BiRuTe [P2_1/c, monoclinic] / r2SCAN+rVV10 / mean atomic volume 23.4 Å³/atom
NaFe(SeO3)2 [Pna2_1, orthorhombic] / r2SCAN+U / mean atomic volume 13.8 Å³/atom
BaSr4Ca11O16 [I4/mmm, tetragonal] / r2SCAN0 / enthalpy of formation -3.06 eV atom⁻¹
Sc3RhO [Cmcm], interstitial S / r2SCAN (remark: with one O atom pushed out of its site, with the framework broken) / binding energy E_b of one inserted S atom 2.11 eV
Fe8Al3 [R-3m] / PBEsol / bulk modulus B 176 GPa
Sr4Ta2O9 [P-3c1] / HSE06 / theoretical smallest direct gap 5.79 eV
Hf2VFeAl2 [Cmcm, orthorhombic], (0 0 1)-oriented surface / r2SCAN / surface formation energy 2.12 J/m^2
Ag2GeSe2S [Cmc21] / an optimally tuned hybrid with spin-orbit coupling / theoretical band gap E_g 1.34 eV
Ca6N2Te3 [R-3c, rhombohedral] / G0W0 with spin-orbit coupling / theoretical band gap E_g 3.29 eV
PdGe7Te16 [I-4] / r2SCAN+rVV10 / enthalpy of formation 0.00 eV atom⁻¹
wurtzite-derived BeSiN2, C interstitial / r2SCAN (remark: with the framework broken) / binding energy E_b of one inserted C atom -6.72 eV
ScMo2O6 [P42/mnm] / HSE06 (remark: the magnetic order is undecided) / magnetic moment 0.33 μ_B/atom
AlSiTe [R-3m] / G0W0 with spin-orbit coupling / theoretical band gap E_g 1.79 eV
theta-CuGa2, (0 0 1)-oriented surface / r2SCAN / work function φ 4.82 eV
GaV2O4 [I4_1/amd, tetragonal] / r2SCAN+U / magnetic moment 0.00 μ_B/atom
CaSnGeO5 [P-1, triclinic] / r2SCAN / theoretical density 5.06 g/cc / cohesive energy 5.23 eV atom⁻¹
Fe3Ir8 [C2/m, monoclinic] / r2SCAN / minimum site-exchange energy of two unlike atoms 0.27 eV
Ba4Mg(CN2)4F2 [P2_1/c, monoclinic] / an estimate of Ce³⁺'s light (r2SCAN+U ΔSCF and a learned potential's force constants, scaled to measurement) / estimated photon energy of 5d → 4f emission from trivalent cerium 3.34 eV
NiAsO3 [P1, triclinic] / r2SCAN+U+rVV10 / theoretical density 5.10 g/cc / formation energy with respect to competing phases 60 meV/atom
Cu6Al5 [Cmmm, orthorhombic], (0 4 1)-oriented surface / r2SCAN / surface formation energy 1.12 J/m^2
Nb2C [Pnma], dilute Ca solute / r2SCAN / solution energy of Ca relative to its pure element 3.01 eV / enthalpy of solution of Ca at saturation 3.01 eV / lattice volume change per dissolved calcium atom 6.8 Å^3
SrAl4 [I4/mmm] / r2SCAN+rVV10 / theoretical band gap E_g 0.00 eV
Bi8V7MoO32 [C2, monoclinic] / r2SCAN / shear modulus of elasticity 37 GPa / Young's modulus E 98 GPa
fluorite-type CoSi2, Ga interstitial / r2SCAN / change in total cell magnetisation on addition of one gallium atom 0.00 μ_B
Nb3Zn3C [Fd-3m, cubic] / r2SCAN / magnetic moment 0.00 μ_B/atom
BaRh2Si9 [C2/c, monoclinic] / HSE06 / theoretical band gap E_g 0.35 eV
Zn4Fe4CrRh3O16 [C2/m] / HSE06 / maximum atomic magnetic moment μ_max 4.05 μ_B / magnetization 0.12 T / energy of the lowest non-ferromagnetic order relative to the ferromagnetic state -13 meV per magnetic atom
Y2Cu3Ga5 [Ibam] / r2SCAN / bulk modulus B 101 GPa
LaNdTe3 [Pnma] / HSE06 (remark: 4f levels left out) / theoretical smallest direct gap 0.48 eV
ScMoO2 [P2/c, monoclinic] / r2SCAN+rVV10 / maximum atomic magnetic moment μ_max 1.55 μ_B / magnetization 0.00 T / magnitude of the spin polarization at the Fermi level 0.00 % / energy of the lowest non-ferromagnetic order relative to the ferromagnetic state -268 meV per magnetic atom
double perovskite NaLaMgTeO6 / r2SCAN / enthalpy of formation -2.42 eV atom⁻¹
stannite-type Cu2ZnGeS4 / HSE06 / theoretical band gap E_g 1.67 eV; vs experiment: band gap 2.25 eV (stannite, 300 K, direct)